Computed values

* LiScIr₂ (space group Fm3̄m, cubic): GGA-PBE computed band gap 0.00 eV
* Rb₄Cr₂I₇Br₂ (space group Pm, monoclinic): r2SCAN+U computed band gap 0.90 eV
* LiCu₂AsSe₄ (space group I4̄, tetragonal): HSE06 hybrid DFT computed band gap 0.59 eV
* Cr₄B₆O₁₅ (space group R3, rhombohedral): r2SCAN+U computed band gap 3.65 eV
* Ba₂InS₃Cl (space group Amm2, orthorhombic): r2SCAN+rVV10 computed band gap 2.55 eV
* NaH4BO4 (space group I41/a): HSE06 hybrid DFT computed band gap 7.34 eV
* Ba2InS3Br (space group Amm2): HSE06 hybrid DFT computed band gap 3.12 eV
* NaAlS2 (space group I4/mcm): r2SCANh computed band gap 4.56 eV